According to ωB97M-V//ωB97X-D3(BJ), the gas-phase dissociation Y(NH2)(NMe2)2⁺ → Y(NH2)(NMe2) + NMe2⁺ (rearranged) (remark: not checked against measurements) has an energy change on dissociation at 0 K of 2.39 eV. At the HISS level, Al on Hf's site next to Al on Hf's site in monoclinic HfO2 (space group P21/c) (net spin 2 μB at charge +2 and 1 μB at charge +1) (remark: the same atoms are lower as another defect; such values missed their lab check) shows a vertical emission energy for radiative electron capture at charge state +2 of 3.99 eV. According to PBEsol on HSE06 geometries, the Ca–Zn complex ($\mathrm{Ca_{Ga}}$–$\mathrm{Zn_{Ga}}$) in beta-gallium oxide (space group C2/m) (charge -1, spin 1/2, on the Ga site with 4 O at a mean 1.84 Å and the Ga site with 6 O at a mean 2.00 Å, about C1 symmetry, nucleus: Ga with 4 O at 1.83 to 1.87 Å, 3.43 Å from the atom with the most spin) has a nuclear quadrupole coupling constant (NQCC) of gallium-69 of -16.9 MHz and a local spin population from Voronoi analysis of -0.001 electrons. At the DFT (r2SCAN) level, an O atom (bonded to 2 Ga and 1 Zn; 3.78 Å from the defect) at interstitial H (charge +1; as a hydroxyl; nearest metals Zn at 2.3 Å, Zn at 2.4 Å, Zn at 2.4 Å, Zn at 2.6 Å and Ga at 3.6 Å) in a-GaZnO (Ga:Zn = 1:1) (remark: such values missed their lab check; a learned potential made the glass) shows a C_Q (e²qQ/h) of ¹⁷O of -5.56 MHz and an asymmetry parameter η of the electric field gradient tensor of 0.32. At the r2SCAN + one-dimensional multiphonon theory with HSE06 coupling level, interstitial N in α-alumina (space group R$\bar{3}$c) (μ$_{tot}$(q = 0) = 1 μB, μ$_{tot}$(q = -1) = 0 μB, q = -1 in a metastable atomic configuration) (remark: such values missed their lab check badly, and real capture can be far faster) shows an electron trapping cross-section at 300 K, direct multiphonon mechanism, trap charge 0 before capture of 1.1e-22 cm². At the PBE0-D3(BJ)//ωB97X-D3(BJ) level, gaseous CrO2H(NMe2) (name: (dimethylamido)hydridodioxochromium) (remark: not checked against measurements) shows an ionization energy without geometry relaxation of 9.91 eV. At the HSE06-D3(BJ) on r2SCAN+rVV10 geometries level, a single O atom on free-standing graphene with a 5-7-7-5 (Stone-Wales) defect (remark: barely checked against measurements) shows a BE at the most stable site (vs. gas-phase atom, positive if bound) of 3.22 eV, a ΔE relative to ½ O$_{2}$, deepest site of -0.54 eV and a deepest-site energy referenced to an adatom on the defect-free sheet of -1.62 eV. According to DFT (r2SCAN), InAlP2 (P-4m2) with Zn on 6.25% of the In sites (6.8×10²⁰ cm⁻³) (ordered alloy, periodic array of neutral dopants, at the undoped r2SCAN lattice) (remark: the same calculation in HSE06 missed its lab check) has a relative SOC shift of the hole optical mass in the pristine crystal under equivalent rigid-band hole doping of 3 %.